crystal & symmetry & case & functional & remark & result \\
\hline
AgAl & No. 164 & - & PBEsol & - & resistivity times mean free path, ρλ (along c) 16.12 10⁻¹⁶ Ω m² \\
CHfMo & No. 160 & - & PBEsol & - & resistivity times mean free path, ρλ (along c) 12.07 10⁻¹⁶ Ω m² \\
HfN3NbV & No. 107 & on the lattice of HfTiNbN3 & PBEsol & - & resistivity times mean free path, ρλ (along c) 151.9 10⁻¹⁶ Ω m² \\
B2 InPd & - & - & PBEsol & - & resistivity times mean free path, ρλ (along c) 8.859 10⁻¹⁶ Ω m² \\
B2CLaNi2 & No. 139 & - & r2SCAN & - & resistivity times mean free path, ρλ (along c) 20.53 10⁻¹⁶ Ω m² \\
hcp Hf & No. 194 & - & PBE & - & resistivity times mean free path, ρλ (along c) 11.91 10⁻¹⁶ Ω m² \\
TiMoCu2 & P-6m2 & - & r2SCAN & - & resistivity times mean free path, ρλ (along c) 10.40 10⁻¹⁶ Ω m² \\
rock-salt TiC & Fm-3m & +1.6% biaxial strain in the (001) plane, other dimensions held & r2SCAN & - & resistivity times mean free path, ρλ (along c) 23.66 10⁻¹⁶ Ω m²; energy relative to the unstrained cell 10.07 meV/atom; mean in-plane stress, positive in tension 9.565 GPa \\
HfRuPdSi2 & I-4m2 & on the lattice of HfRuNiSi2 & r2SCAN & - & resistivity times mean free path, ρλ (along c) 8.143 10⁻¹⁶ Ω m² \\
CN2NbTa2 & No. 156 & - & r2SCAN & - & resistivity times mean free path, ρλ (along c) 121.7 10⁻¹⁶ Ω m² \\
δ-Al3Ni2 & - & +1% uniaxial strain along [0001] & PBEsol & - & resistivity times mean free path, ρλ (along c) 18.36 10⁻¹⁶ Ω m²; uniaxial stress, positive in tension 2.833 GPa \\
hcp Zn & No. 194 & - & PBE & - & resistivity times mean free path, ρλ (along c) 8.229 10⁻¹⁶ Ω m² \\
rock-salt CZr & - & +1.5% biaxial strain in the (001) plane & BLYP & - & resistivity times mean free path, ρλ (along c) 35.19 10⁻¹⁶ Ω m²; energy relative to the unstrained cell 8.158 meV/atom; mean in-plane stress, positive in tension 6.330 GPa \\
Al2CuRu3 & No. 164 & on the lattice of NbRu3Al2 & PBEsol & - & resistivity times mean free path, ρλ (along c) 9.467 10⁻¹⁶ Ω m² \\
NbW & No. 123 & 3 + 3 superlattice & PBEsol & - & resistivity times mean free path, ρλ (along c) 10.13 10⁻¹⁶ Ω m² \\
CNbV & No. 119 & on the lattice of VMoC & PBEsol & doubtful & resistivity times mean free path, ρλ (along c) 24.46 10⁻¹⁶ Ω m² \\